Task: estimate the the study of a defect in HSE06 (on r2SCAN+rVV10's structures) result for Ba on Cs's site in Cs2IBr (space group Pmma).
Answer: defect's deepest level by HSE06, from the nearer band edge 0.39 eV and donor level below the conduction-band bottom, by HSE06 0.39 eV